Calculated properties

Sr2IrCoSi2 (space group P-4m2, tetragonal), Fe atom occupying an Ir lattice site, sublattice concentration 1/4 | r2SCAN+rVV10 | ΔE_sub 1.78 eV
Ag3AsSe4 (space group P-43m, cubic), Si atom occupying an As lattice site, sublattice concentration 1/4 | DFT-LDA (remark: doubtful: it includes the strain energy of another functional's geometry) | ΔE_sub -1.30 eV
IrGe4 (space group P3121, trigonal), As atom occupying a Ge lattice site (site 2 of 3), sublattice concentration 1/24 | DFT-LDA (remark: doubtful: it includes the strain energy of another functional's geometry) | ΔE_sub -0.10 eV
AgInS2 (space group Pmn21, orthorhombic), Te atom occupying a S lattice site (next to 1 Ag and 3 In), sublattice concentration 1/16 | DFT-LDA (remark: doubtful: it includes the strain energy of another functional's geometry) | ΔE_sub 0.73 eV